DFT results

When CaGeSe2 (Pm) is calculated with r2SCAN+rVV10 and r2SCAN (remark: signs depend on the cell's orientation), the piezoelectric coefficient d31 is 0.8 pC/N, the piezoelectric coefficient d32 is 3.5 pC/N, the piezoelectric coefficient d33 is 2.1 pC/N and the piezoelectric coefficient d35 is 2.2 pC/N.
We ran r2SCAN meta-GGA on ScYGe2O7 (C2) (remark: signs depend on the cell's orientation) and found that its piezoelectric coefficient d14 is 3.1 pC/N, its piezoelectric coefficient d16 is 2.9 pC/N, its piezoelectric coefficient d21 is 1.7 pC/N, its piezoelectric coefficient d22 is -3.1 pC/N, its piezoelectric coefficient d23 is -2.1 pC/N and its piezoelectric coefficient d25 is 4.0 pC/N.
When wurtzite MgTe (P63mc) is calculated with r2SCAN+rVV10 and r2SCAN (remark: signs depend on the cell's orientation), the piezoelectric coefficient d15 is -9.8 pC/N, the piezoelectric coefficient d31 is -3.6 pC/N and the piezoelectric coefficient d33 is 7.3 pC/N.
When As2O3 (P21) is calculated with r2SCAN+rVV10 and r2SCAN (remark: signs depend on the cell's orientation), the piezoelectric coefficient d34 is 0.5 pC/N and the piezoelectric coefficient d36 is -1.8 pC/N.
We ran r2SCAN and HSE06 on CrBeY3S7 (P63) (remark: signs depend on the cell's orientation) and found that its piezoelectric coefficient d14 is -0.5 pC/N, its piezoelectric coefficient d15 is 5.2 pC/N, its piezoelectric coefficient d31 is 1.1 pC/N and its piezoelectric coefficient d33 is -6.8 pC/N.
We ran r2SCAN meta-GGA on Sr4O(SeO3)Se2 (Pm) (remark: signs depend on the cell's orientation) and found that its piezoelectric coefficient d31 is -3.3 pC/N, its piezoelectric coefficient d32 is -21.1 pC/N, its piezoelectric coefficient d33 is 23.4 pC/N and its piezoelectric coefficient d35 is 5.1 pC/N.
We ran r2SCAN meta-GGA on Li2BeSiO4 (C2221) (remark: signs depend on the cell's orientation) and found that its piezoelectric coefficient d14 is 2.1 pC/N, its piezoelectric coefficient d25 is 2.0 pC/N and its piezoelectric coefficient d36 is 1.7 pC/N.
We ran r2SCAN meta-GGA on Sr3Mo2N6 (Imm2) (remark: signs depend on the cell's orientation) and found that its piezoelectric coefficient d15 is 12.1 pC/N, its piezoelectric coefficient d24 is 5.0 pC/N, its piezoelectric coefficient d31 is -65.3 pC/N, its piezoelectric coefficient d32 is -57.4 pC/N and its piezoelectric coefficient d33 is 214 pC/N.
When PtNa2Se2 (Cmc21) is calculated with r2SCAN meta-GGA (remark: signs depend on the cell's orientation), the piezoelectric coefficient d15 is -2.3 pC/N, the piezoelectric coefficient d24 is -2.5 pC/N, the piezoelectric coefficient d31 is -0.2 pC/N, the piezoelectric coefficient d32 is 0.2 pC/N and the piezoelectric coefficient d33 is 3.1 pC/N.
We ran r2SCAN meta-GGA on Ag2SiS3 (Cc) (remark: signs depend on the cell's orientation) and found that its piezoelectric coefficient d31 is -9.7 pC/N, its piezoelectric coefficient d32 is 2.6 pC/N, its piezoelectric coefficient d33 is 5.8 pC/N and its piezoelectric coefficient d35 is 7.6 pC/N.
When ScBi2YO6 (R3) is calculated with r2SCAN meta-GGA (remark: signs depend on the cell's orientation), the piezoelectric coefficient d11 is -20.7 pC/N, the piezoelectric coefficient d14 is -33.5 pC/N, the piezoelectric coefficient d15 is -153 pC/N, the piezoelectric coefficient d22 is -66.8 pC/N, the piezoelectric coefficient d31 is -13.2 pC/N and the piezoelectric coefficient d33 is -19.5 pC/N.
When Ga2InN3 (Cc) is calculated with r2SCAN meta-GGA (remark: signs depend on the cell's orientation), the piezoelectric coefficient d11 is 1.7 pC/N, the piezoelectric coefficient d12 is -1.8 pC/N, the piezoelectric coefficient d13 is 0.1 pC/N, the piezoelectric coefficient d15 is 1.7 pC/N, the piezoelectric coefficient d24 is 1.6 pC/N and the piezoelectric coefficient d26 is -3.5 pC/N.